crystal; theory; remark; result
single Co adatom at a close-packed step of Au(100); transition-state theory on PBEsol with r2SCAN+rVV10's prefactor; "the same calculation in r2SCAN+rVV10 missed its lab check on barriers; the prefactor is assumed, and may be tenfold off"; "push-out rate per path for descending the step at 25 °C 9.7e+06 s⁻¹; push-out rate per path for descending the step at 100 °C 1.3e+08 s⁻¹; push-out rate per path for descending the step at 250 °C 2.7e+09 s⁻¹; push-out rate per path for descending the step at 400 °C 1.4e+10 s⁻¹"
adsorbed Nb monomer at a type-B step (triangular microfacet) on Ti(0001); transition-state theory on PBEsol; "the same calculation in r2SCAN+rVV10 missed its lab check on barriers; the adatom is metastable, as it's lower once it enters or rearranges the surface; the prefactor is assumed, and may be tenfold off"; "push-out rate per path for descending the step at 25 °C 1.3e+10 s⁻¹; push-out rate per path for descending the step at 100 °C 3.7e+10 s⁻¹; push-out rate per path for descending the step at 250 °C 1.2e+11 s⁻¹"
one adsorbed Ir atom at a B-type step (triangular microfacet) of Ir(111) with an alternating Ir–Ni step edge; transition-state theory on RPBE with PBEsol's prefactor; "the same calculation in r2SCAN+rVV10 missed its lab check on barriers; the adatom is metastable, as it's lower once it enters or rearranges the surface; the added element's arrangement is assumed; the prefactor is assumed, and may be tenfold off"; "push-out rate per path for descending the step at 25 °C 18000 s⁻¹; push-out rate per path for descending the step at 100 °C 800000 s⁻¹; push-out rate per path for descending the step at 250 °C 5.9e+07 s⁻¹; push-out rate per path for descending the step at 400 °C 6.4e+08 s⁻¹"
adsorbed Fe monomer at a type-B step (triangular microfacet) on Rh(111); transition-state theory on RPBE with PBEsol's prefactor; "the same calculation in r2SCAN+rVV10 missed its lab check on barriers; the prefactor is assumed, and may be tenfold off"; "push-out rate per path for descending the step at 25 °C 2.5e+06 s⁻¹; push-out rate per path for descending the step at 100 °C 4e+07 s⁻¹; push-out rate per path for descending the step at 250 °C 9.8e+08 s⁻¹; push-out rate per path for descending the step at 400 °C 5.8e+09 s⁻¹"
single Hf adatom at a close-packed step of W(110); transition-state theory on RPBE with r2SCAN+rVV10's prefactor; "the same calculation in r2SCAN+rVV10 missed its lab check on barriers; the prefactor is assumed, and may be tenfold off"; "push-out rate per path for descending the step at 25 °C 1.2e-15 s⁻¹; push-out rate per path for descending the step at 100 °C 3.2e-10 s⁻¹; push-out rate per path for descending the step at 250 °C 0.00051 s⁻¹; push-out rate per path for descending the step at 400 °C 1.4 s⁻¹"
a single Zr adatom at a close-packed step of Ag(100); transition-state theory on RPBE with r2SCAN+rVV10's prefactor; "the same calculation in r2SCAN+rVV10 missed its lab check on barriers; the adatom is metastable, as it's lower once it enters or rearranges the surface; functionals disagree on its spin; the prefactor is assumed, and may be tenfold off; only a scale, as the barrier is under 3 kT"; "push-out rate per path for descending the step at 250 °C 3.3e+11 s⁻¹; push-out rate per path for descending the step at 400 °C 5.4e+11 s⁻¹"
single iron adatom at an A-type step, with its square microfacet, on Co(0001); transition-state theory on r2SCAN+rVV10 with RPBE's prefactor; "this method missed its lab check on barriers; the prefactor is assumed, and may be tenfold off"; "push-out rate per path for descending the step at 25 °C 7700 s⁻¹; push-out rate per path for descending the step at 100 °C 390000 s⁻¹; push-out rate per path for descending the step at 250 °C 3.4e+07 s⁻¹; push-out rate per path for descending the step at 400 °C 4.1e+08 s⁻¹"
a single Al adatom at an A step (with a square microfacet), with Zn in every second site of its edge, of Al(111); transition-state theory on PBEsol with r2SCAN+rVV10's prefactor; "the same calculation in r2SCAN+rVV10 missed its lab check on barriers; the adatom is metastable, as it's lower once it enters or rearranges the surface; the added element's arrangement is assumed; the prefactor is assumed, and may be tenfold off; only a scale, as the barrier is under 3 kT"; "push-out rate per path for descending the step at 25 °C 3e+12 s⁻¹; push-out rate per path for descending the step at 100 °C 3e+12 s⁻¹; push-out rate per path for descending the step at 250 °C 2.9e+12 s⁻¹; push-out rate per path for descending the step at 400 °C 2.9e+12 s⁻¹"
a single Ru adatom at an A step (with a square microfacet) of Os(0001); transition-state theory on PBEsol with r2SCAN+rVV10's prefactor; "the same calculation in r2SCAN+rVV10 missed its lab check on barriers; the prefactor is assumed, and may be tenfold off"; "push-out rate per path for descending the step at 25 °C 2.9e-08 s⁻¹; push-out rate per path for descending the step at 100 °C 0.00032 s⁻¹; push-out rate per path for descending the step at 250 °C 13 s⁻¹; push-out rate per path for descending the step at 400 °C 4800 s⁻¹"
single Ru adatom at a close-packed step of V(110); transition-state theory on RPBE with PBEsol's prefactor; "the same calculation in r2SCAN+rVV10 missed its lab check on barriers; the program warned about an electronic state; the prefactor is assumed, and may be tenfold off"; "push-out rate per path for descending the step at 25 °C 1.8e+06 s⁻¹; push-out rate per path for descending the step at 100 °C 2.9e+07 s⁻¹; push-out rate per path for descending the step at 250 °C 6.7e+08 s⁻¹; push-out rate per path for descending the step at 400 °C 3.9e+09 s⁻¹"
adsorbed Pd monomer at a type-B step (triangular microfacet) on Cu(111); transition-state theory on RPBE with r2SCAN+rVV10's prefactor; "the same calculation in r2SCAN+rVV10 missed its lab check on barriers; the prefactor is assumed, and may be tenfold off; only a scale, as the barrier is under 3 kT"; "push-out rate per path for descending the step at 250 °C 1.3e+11 s⁻¹; push-out rate per path for descending the step at 400 °C 2.3e+11 s⁻¹"
adsorbed Au monomer at a type-B step (triangular microfacet) on Zn(0001); transition-state theory on RPBE with r2SCAN+rVV10's prefactor; "the same calculation in r2SCAN+rVV10 missed its lab check on barriers; the adatom is metastable, as it's lower once it enters or rearranges the surface; the prefactor is assumed, and may be tenfold off; only a scale, as the barrier is under 3 kT"; "push-out rate per path for descending the step at 25 °C 8.1e+10 s⁻¹; push-out rate per path for descending the step at 100 °C 1.4e+11 s⁻¹; push-out rate per path for descending the step at 250 °C 2.7e+11 s⁻¹; push-out rate per path for descending the step at 400 °C 3.8e+11 s⁻¹"
single indium adatom at an A-type step, with its square microfacet, on Re(0001); transition-state theory on r2SCAN+rVV10; "this method missed its lab check on barriers; the prefactor is assumed, and may be tenfold off"; "push-out rate per path for descending the step at 25 °C 3.2 s⁻¹; push-out rate per path for descending the step at 100 °C 670 s⁻¹; push-out rate per path for descending the step at 250 °C 300000 s⁻¹; push-out rate per path for descending the step at 400 °C 8.7e+06 s⁻¹"
adsorbed W monomer at a type-B step (triangular microfacet) on Ru(0001); transition-state theory on r2SCAN+rVV10 with PBEsol's prefactor; "this method missed its lab check on barriers; the adatom is metastable, as it's lower once it enters or rearranges the surface; the program warned about an electronic state; the slab's magnetism may be an artefact; the prefactor is assumed, and may be tenfold off"; "push-out rate per path for descending the step at 25 °C 44000 s⁻¹; push-out rate per path for descending the step at 100 °C 1.6e+06 s⁻¹; push-out rate per path for descending the step at 250 °C 9.3e+07 s⁻¹; push-out rate per path for descending the step at 400 °C 8.9e+08 s⁻¹"
adsorbed Mg monomer at a type-B step (triangular microfacet) on Pd(111); transition-state theory on PBEsol; "the same calculation in r2SCAN+rVV10 missed its lab check on barriers; the program warned about an electronic state; the prefactor is assumed, and may be tenfold off"; "push-out rate per path for descending the step at 25 °C 1.1e+06 s⁻¹; push-out rate per path for descending the step at 100 °C 2.1e+07 s⁻¹; push-out rate per path for descending the step at 250 °C 6.3e+08 s⁻¹; push-out rate per path for descending the step at 400 °C 4.2e+09 s⁻¹"